Simulation summary

## CsCuF4 (P4/nmm)
DFT-r2SCAN results
mean atomic volume: 15.7 Å^3/atom

## tetragonal NaTl2SbTe4 (I-42m)
r2SCAN+rVV10 results
modulus of rigidity (G): 6 GPa
Young's modulus: 16 GPa

## orthorhombic SrCdSe2 (Pnma), no spin
r2SCAN+rVV10 results
formation energy: -1.50 eV atom⁻¹

## TlInSe2 (I4/mcm)
HSE06+D3 results
formation energy: -0.62 eV atom⁻¹

## cubic Rh2FeAl (Fm-3m)
DFT-r2SCAN results
formation energy: -0.72 eV atom⁻¹

## Ra2Ba2Ta2O9 (P63/mmc)
DFT-r2SCAN results
density ρ: 7.58 g/cm^3
atomisation energy per atom: 6.41 eV atom⁻¹

## monoclinic lithium zinc silicate (Li2ZnSiO4) (Pc)
DFT-PBE results
total magnetic moment per atom: 0.00 μ_B/atom

## Nd2NiO4 (I4/mmm)
r2SCAN+U results
remark: 4f levels left out
calculated direct gap Eg^dir: 2.26 eV

## monoclinic Sr2Pt3O8 (C2/m)
DFT-r2SCAN results
bulk modulus B0: 137 GPa

## orthorhombic K2CdGe (Cmcm)
DFT-r2SCAN results
total magnetic moment per atom: 0.00 μ_B/atom

## La8PbC (P-31m)
DFT-r2SCAN results
formation energy: -0.15 eV atom⁻¹

## NaLi3Cl4 (I-42m)
DFT-HSE06 results
total magnetic moment per atom: 0.00 μ_B/atom